First-principles data

Task: estimate the LDA result for NaRbSeO4 (space group I-4) (remark: doubtful: it includes the strain energy of another functional's geometry).
Answer: formation enthalpy -1.53 eV per atom

Task: estimate the OFR2 result for TaMoRu3Pt3 (space group P-6m2).
Answer: formation enthalpy -0.35 eV per atom